Formula	Case	Theory	Remark	ε_vert(+1→+2) − E_VBM(a-InGaZn4O7) [eV]	Lattice relaxation energy following the vertical +1 → +2 transition [eV]	Offset ΔQ of the potential energy minima in the configuration coordinate diagram, +2/+1 [amu^½ Å]
copper interstitial close to the amorphous Al2O3/amorphous InGaZn4O7 interface	amorphous Al2O3 layer, 1.8 Å away from interface 1, bonded to 4 oxygen atom(s) when the charge is +3 and 4 when it is +1	HSE06	one site in one model; not converged with the cell's size; this method missed its lab check; includes rebonding	0.00	2.20	14.9